Computed values

HISS predicts that interstitial H in monoclinic HfO2 (P21/c) (net spin 1 μB at charge 0 and 0 μB at charge -1) (remark: one charge is never the lowest (negative U); the host also self-traps holes; such values missed their lab check) has a vertical emission energy for recombination of a valence band hole with the defect in charge state -1 of 1.43 eV and a vertical hole photoionization energy of the defect in charge state 0 of 5.43 eV.
HSE06 predicts that a pair made of a Sc atom occupying a Ga lattice site and a N-site vacancy (Sc_Ga–V_N) in gallium nitride (μ_tot(q = +3) = 0 μB, μ_tot(q = +2) = 1 μB, q = +2 in a metastable atomic configuration) (remark: the pair isn't bound at some charges; such energies were too low in their lab check) has a vertical luminescence energy for conduction-band electron capture, initial defect charge +3 of 1.69 eV and a vertical hole photoionization energy of the defect in charge state +3 of 1.52 eV.
DD-r2SCAN predicts that Re on Si's site in β-Si3N4 (P63/m) (net spin 1 μB at charge +2 and 2 μB at charge +1) (remark: such values missed their lab check) has a vertical luminescence energy for conduction-band electron capture, initial defect charge +2 of 5.00 eV, a vertical absorption energy for exciting an electron from the defect at charge +1 to the conduction band of 6.61 eV, a vertical emission energy for recombination of a valence band hole with the defect in charge state +1 of 0.34 eV and a vertical hole photoionization energy of the defect in charge state +2 of 1.96 eV.